Calculated properties

HSE06+D3 run on HfSnSe2S (Pnma) finished: calculated band-gap energy = 1.09 eV
r²SCAN run on Pd2InGa (P4/mmm) finished: net magnetic moment μ = 0.00 Bohr magnetons per atom